Ga3AlN3As (space group Cm) by r2SCAN (remark: without LO-TO splitting) => highest zone-center phonon 635 cm-1
Heusler Pd2InMg by PBEsol => resistivity at 300 K 6 μΩ cm
Al2Si2S5O (space group Cm) by vdW-DF3-opt1 => energy of mixing from AlSiO3 and AlSiS3 in the P-31m structure 63.20 meV/atom
CsK2H2F (space group Immm) by SevenNet-0 (machine-learned potential) => volume 26 Å³/atom
In3PAs2 (space group I-4m2) by PBEsol => lowest optical phonon at the zone centre (negative if imaginary) 48.58 cm⁻¹, mean lattice thermal conductivity at 300 K 25.84 W/(m K), lattice thermal conductivity across the c axis at 300 K 27.36 W/(m K), lattice thermal conductivity along the c axis at 300 K 22.80 W/(m K), mean lattice thermal conductivity at 300 K with a single isotope of each element 25.90 W/(m K)
BaSe2S (space group P-421m), -2% uniaxial strain along [100] by r2SCAN => energy relative to the unstrained cell 1.128 meV/atom, uniaxial stress, positive in tension -0.651 GPa
LiO8 (space group C2/m) by HSE06+D3(BJ) => volume 10 Å³/atom
Ca3Sc2O6 (space group I4/mmm) by r2SCAN+D3(BJ) => calculated band gap 3.4 eV
PbZn3TeS3 (space group Pm) by LDA => electron effective mass 0.33 m_e
CaAu2AgZn2 (space group P-3m1), -1% biaxial strain in the (0001) plane by PBEsol (remark: without LO-TO splitting) => highest zone-center phonon 194 cm-1
VSiGe (space group P3212) by MACE-MPA-0 (machine-learned potential) => formation energy -0.3 eV/atom
Cu4Hg2SiGeS8 (space group Pm), -1% uniaxial strain along [100] by r2SCAN (remark: without LO-TO splitting) => highest zone-center phonon 503 cm-1